First-principles data

formula  symmetry  system  functional  remark  τ [GPa]
Ti2Mo9Cu  C2/m  +3.38% shear strain between [100] and [001]  PBEsol  doubtful  2.969